Calculated properties

Within LDA (VWN), tetragonal tantalum silicide Ta₂Si (I4/mcm, No. 140) is found to have a density of states within about 0.2 eV of the Fermi energy of 0.573 states/eV per atom.

Within Stillinger-Weber (force field), orthorhombic CdZn₃S₂Se₂ (Amm2, No. 38) is found to have a GH of 37.21 GPa, a polycrystalline Young's modulus (Hill) of 96.27 GPa, a Poisson's ratio (Hill) of 0.294, a polycrystalline longitudinal sound velocity of 5.111 km s⁻¹, a transverse elastic wave velocity in the polycrystal of 2.762 km s⁻¹ and a Debye temperature from elastic constants of 324.7 K.

Within HSE06, cubic LiAsF₆ (Fm3̄m, No. 225) is found to have a calculated bandgap energy of 8.1 eV.

Within r2SCAN-L, orthorhombic Ir-Al compound IrAl₂ (Immm, No. 71) is found to have a volume per atom of 14 Å³ per atom.